DFT results

ωB97M-V/SMD//B3LYP-D4 with no outer waters predicts that the aqueous conversion of [ReO3(C2H4O2)(OH)] (distorted trigonal bipyramidal, singlet, ligand bound by 1 carboxyl O, protonated at carboxyl O) to [ReO3(C2H3O2)(H2O)] (octahedral, singlet, ligand bound by 2 carboxyl O) (balanced by liquid water; ligand, in any protonation state: acetate) (remark: not checked against measurements) has a Gibbs energy change under standard-state conditions at 25 °C of 0.9 kJ/mol.

HSE06 on r²SCAN geometries gives Mo interstitial in a-GeSe (mean over cells' lowest sites) (remark: not checked against measurements; a learned potential made the glass; charge or spin leaves the guest in some cells; an electronic state is unsure; inside a band) an ε(6+/5+) − E_v of -0.44 eV.

r2SCAN meta-GGA gives P interstitial in a-TaB2 (relaxed from the largest voids, mean over sites) (remark: not checked against measurements; a learned potential made the glass) an E_sol vs. bulk P of 1.27 eV.

r²SCAN+rVV10 predicts that a gain peak (mostly the O-H stretch of OH bonded to two Hf) in the infrared difference spectrum (after less before, reacting groups only, field normal to the surface, 20 cm-1 line width) of the step O-H* + MoO2Cl2 → O-MoO2Cl* + HCl on hydroxylated m-HfO2(001) (7.6 μ-OH per nm²) (1.1 nm² cell) (remark: such values missed their lab check in r2SCAN+rVV10; the product may have lower forms) has an ω_harm of 3836 1/cm.

HSE06 + one-dimensional multiphonon theory predicts that Ag replacing Ti (AgTi) in antiferrodistortive strontium titanate (net spin 0 μB at charge +1 and 1 μB at charge 0) (remark: the same atoms are lower as another defect; one charge is never the lowest (negative U); the carrier changes its orbital on the way; depends on the cell's size; may include a distortion of the host itself; from an extrapolated curve; other routes probably dominate; such values missed their lab check badly, and real capture can be far faster) has an electron-capture cross section of the +1 charge state at 300 K, direct multiphonon process of 1e-19 cm², an electron-capture cross section of the +1 charge state at 150 K, direct multiphonon process of 4.9e-20 cm², an electron-capture cross section of the +1 charge state at 450 K, direct multiphonon process of 2.6e-19 cm², a nonradiative electron capture coefficient at 300 K, direct multiphonon emission, for a center initially in charge state +1 of 1.1e-12 cm³/s and an activation energy of the electron capture cross-section near 300 K, charge state +1 of 0.05 eV.

r²SCAN molecular dynamics gives the recoil ejection of F from the surface of TiN(111), with a full layer of F in the places of the next N (kick along the outward normal to the F atom, which has 3 F-Ti bonds to the surface and lies 0.02 Å below the highest atom, 0.93 nm² cell at 0 K) (remark: not checked against measurements; from the kinematics of one elastic head-on hit from behind, so not a sputtering threshold) an E_min for He ions to deliver the threshold recoil of 12.0 eV, an E_min for Ne ions to deliver the threshold recoil of 6.92 eV, an E_min for Ar ions to deliver the threshold recoil of 7.92 eV, an E_min for Kr ions to deliver the threshold recoil of 11.5 eV, an E_min for Xe ions to deliver the threshold recoil of 15.7 eV and an incident e⁻ energy at the onset of ejection by direct momentum transfer of 56.7 keV.

r2SCAN meta-GGA gives the Li-H pair (Li_Ga–H_i) in β-gallium oxide (space group #12) (charge 0, at a 4-fold site of Ga, C1 symmetry, local vibrational mode: the highest of 2, mainly a stretch of O-H) (remark: a nearby empty level may soften the modes too much) a H→D isotope shift of the defect's harmonic vibrational frequency of -997.3 1/cm, a H/D wavenumber ratio in the harmonic approximation on deuteration of the defect of 1.374 and a ¹⁶O → ¹⁸O isotope shift of the harmonic frequency for an O atom 0.97 Å from the defect H atom of -11.7 1/cm.

HSE06 hybrid DFT predicts that the Mg-C pair (Mg_C–C_i) in carbon (space group #227) (in its lowest form at each charge) has a min eig(P_ij), elastic dipole tensor, q = -1, E_F − E_VBM = 0 (positive for expansion) of 33.0 eV, a second-largest principal value of the elastic dipole tensor P_ij at q = -1 with the Fermi level at the valence band edge (positive sign for expansion) of 46.0 eV and a highest elastic dipole principal value for the defect with charge -1, Fermi level at the top of the valence band (expansion positive) of 90.1 eV.

r²SCAN+rVV10 predicts that the reaction Ge-H* + TiCl4 → Ge-TiCl3* + HCl (ligand exchange on a hydrogen-ended surface) on H-ended Ge(111), one H bonded to each top-layer Ge atom (1.25 nm² cell) (remark: not checked against measurements) has an activation barrier relative to the adsorbed state of 1.63 eV, a relative energy of the transition state (zero = separated reactants) of 1.32 eV, a barrier for the back reaction of the adsorbed products of 0.62 eV and an overall barrier height, largest energy difference between any state and a later, higher one, counting desorption of 1.63 eV.

detailed balance with unit sticking on RPBE//rev-vdW-DF2 gives atomic fluorine adsorbed on Al-terminated NiAl(100) (remark: the same calculation in rev-vdW-DF2 missed its lab check on binding energies) a log10 of the rate constant for desorption in s⁻¹ at 200 °C of -44.9, a log10 of the rate constant for desorption in s⁻¹ at 300 °C of -34.6 and a log10 of the rate constant for desorption in s⁻¹ at 400 °C of -27.3.

HSE06 on r²SCAN geometries gives a Ga atom (with a share of the trapped electrons; neighbours O at 1.91, 1.92 and 1.95 Å; nearest metal In at 2.67 Å; 1.71 Å from the defect) at an O vacancy with one H 3.5 Å away (charge -1; as H on metal; the missing O was bonded to 1 In and 2 Ga; the metals nearest to the vacant site are In at 1.5 Å, Ga at 1.7 Å, In at 2.6 Å, Ga at 2.9 Å and Ga at 3.2 Å) in amorphous indium gallium zinc oxide with an atomic ratio of In:Ga:Zn = 1:2:1 (remark: such values missed their lab check; a learned potential made the glass; metals trap two of the electrons, and in HSE06 such forms are almost never as stable as charge +1; the sign means little, as η is near 1) a ⁷¹Ga NMR quadrupolar coupling parameter C_Q of 27.1 MHz and an asymmetry η_Q of the quadrupole coupling tensor of 0.84.

RPBE//r²SCAN+rVV10 gives the etch step (*O)Si(OH)3 + H2O(g) + H2O(g) → *OH + H2O(g) + Si(OH)4(g) (H2O breaking the last Si-O back bond, with a second H2O as the proton's relay; once the site has reacted with 2 H2O) on a-SiO2 with a free-OH surface coverage of 1.4 groups/nm² (at the Si that starts bonded to O at 1.62, O at 1.62, O at 1.63 and O at 1.64 Å, whose 1.64 Å bond breaks, 1.45 nm² cell) (remark: not checked against measurements; one patch of a glass that a learned potential made; one site of one small amorphous model; the surface is metastable, as it has a lower form) a co-adsorption energy of the two reactant molecules (negative if bound) of -0.32 eV, a ΔE_rxn with reactants and products at infinite separation of 0.04 eV, a reaction energy ΔE_r (free reactants to adsorbed products, desorption excluded) of -0.07 eV and a total desorption energy of the two gaseous products of 0.11 eV.

DD-r²SCAN + one-dimensional multiphonon theory with HSE06 coupling gives the Mg-C pair (Mg_Si–C_i) in 4H-silicon carbide (on the quasi-cubic site of Si, net spin 1 μB at charge -1 and 0 μB at charge -2) (remark: such values missed their lab check badly, and real capture can be far faster) an electron-capture cross section of the -1 charge state at 300 K, direct multiphonon process of 3.6e-17 cm².

TASK gives an O-vacancy defect with H and F added, near the a-HfO2/a-InGaZnO4 heterointerface (0.0 Å into the amorphous HfO2 from interface 1) (remark: one site in one model; one charge is only metastable; the same calculation in HSE06 missed its lab check) a Fermi level above the amorphous InGaZnO4 VBM at which charge states +2 and 0 have equal formation energy of 3.41 eV.

r²SCAN+rVV10//rev-vdW-DF2 gives the decomposition of chemisorbed or physisorbed Al(CH3)Cl to surface-bound Al(CH3) and Cl on Al/Ru-terminated RuAl(110) (remark: this method puts whole depositions too far uphill; the slab's lower magnetic state isn't used) a ΔE_rxn (species adsorbed separately) of -0.11 eV.

rev-vdW-DF2 gives atomic Br adsorbed on Si-terminated NbSi2(10-12) precovered with 6.5 Br per nm² (1.53 nm² cell) (remark: the surface itself rearranges) an adsorbate net charge from Bader charge analysis of -0.50 e, an adsorption-induced work function shift Δφ of 0.14 eV and an upper end of the adsorbate's harmonic vibrational spectrum of 147 1/cm.

r²SCAN+rVV10 predicts that the reaction Ge-S + H2S → Ge-SH + H-S of one molecule with one Ge-S bond in amorphous-phase GeS2 (at one 2.22 Å bond picked as typical, with the attacked Ge bonded to 4 S, and the leaving S to 2 Ge at an angle of 106° to the bond, with the molecule beside it, before it reacts) (remark: a learned potential made the glass) has a distance of the departing sulfur atom from the attacked germanium atom of 2.22 angstrom, a Ge–S distance (attacked atom to the molecule's S) of 3.71 angstrom, a distance of the transferred hydrogen atom from the molecule's sulfur atom of 1.35 angstrom and an internuclear distance r from the migrating H to the leaving-group S of 4.28 angstrom.

r²SCAN with half a core hole predicts that an O atom (neighbours In at 2.10 Å (which has 5 O), In at 2.12 Å (5 O), In at 2.30 Å (6 O), In at 2.31 Å (5 O); 2.43 Å from the defect) at an O vacancy (charge 0; the missing O was bonded to 4 In; nearest metals In at 1.9 Å, In at 2.3 Å, In at 2.5 Å, In at 2.7 Å and Zn at 3.1 Å) in In-Zn-O in the amorphous phase (In:Zn at. ratio 5:1) (1 eV broadening, energy scale calibrated to ZnO's measured peak) (remark: such values missed their lab check; a learned potential made the glass; it may ionize in a larger cell) has an onset energy of the oxygen K-edge NEXAFS spectrum at the 0.25 Mb level of 531.07 eV, a centroid energy of the O K-edge absorption spectrum between 528 and 548 eV of 538.10 eV, a photon energy of the 1st of 3 absorption maxima at the oxygen K edge of 533.2 eV, an O K-edge NEXAFS peak energy (2nd peak out of 3) of 535.7 eV and an O K-edge XAS peak energy E_peak (3rd of 3) of 539.3 eV.

r²SCAN+rVV10 gives free-standing wz-AlN(0001) (bulk space group P6_3mc, thickness of 7 cation layers) (2×2 cell, with 3 × (OH⁻ added on the positive face and H⁺ added on the negative face), doped with 1 Lu for Al per 33 Å² cell, dopants in the outermost cation layer at the polarization's positive face) (remark: this method missed its lab check; includes a lasting rearrangement of the host) a segregation energy of Lu from the film's middle, negative if favorable of -3.076 eV per Lu.

r2SCAN meta-GGA predicts that VN (space group Fm-3m) (in shear on (110) along [1-10], other stresses relaxed) (remark: this method missed its lab check; in r2SCAN the structure is unstable, or nearly so, even before it's strained; run without spin, though a magnetic state lies lower at the highest stress; earlier instabilities weren't tested) has a τ_ideal (true shear stress, first peak) of 29.7 GPa and a theoretical strength as a fraction of the shear modulus (τ_th/μ) of 0.126.

r2SCAN meta-GGA predicts that the Ti vacancy at the I2 stacking fault on (0001) in titanium (space group #194) (remark: this method probably overstates the magnetism) has a defect relaxation volume away from the fault, in the bulk-like region of -6.4 Å³.

r2SCAN meta-GGA gives Ge diffusing interstitially in palladium silicide (space group #189) a Bader charge of Ge in the lowest-energy configuration of 0.37 e, a μ(Ge) in the lowest-energy state of 0 Bohr magnetons, a relaxation volume in the lowest-energy state of 18.2 Å³, a shortest Ge-Pd distance in the lowest-energy state of 2.40 angstrom and a shortest Ge-Si distance in the lowest-energy state of 2.82 angstrom.

ωB97X-D3(BJ) predicts that the gas-phase reaction GeH4 + CH3C(O)OH → GeH3OC(CH3)(O) + H2 has a d(Ge-H) for the reacting bond of reactant 1 of 1.53 angstrom, a Ge–H Mayer bond order in the first reactant (reacting bond) of 0.96, a Hirshfeld charge of Ge in the first reactant of 0.24 e, an internuclear distance of the reacting H–O bond in the second reactant of 0.97 angstrom and a MBO of the reacting H–O bond in reactant 2 of 0.95.

transition-state theory on PBEsol with r²SCAN+rVV10's prefactor predicts that an individual W atom on the (0001) surface of Zn (remark: the same calculation in r2SCAN+rVV10 missed its lab check on barriers) has a per-path rate constant for hopping in the lowest-barrier direction at 25 °C of 2.1e-06 s⁻¹, a per-path rate constant for hopping in the lowest-barrier direction at 100 °C of 0.010 s⁻¹, a per-path rate constant for hopping in the lowest-barrier direction at 250 °C of 170 s⁻¹ and a per-path rate constant for hopping in the lowest-barrier direction at 400 °C of 37000 s⁻¹.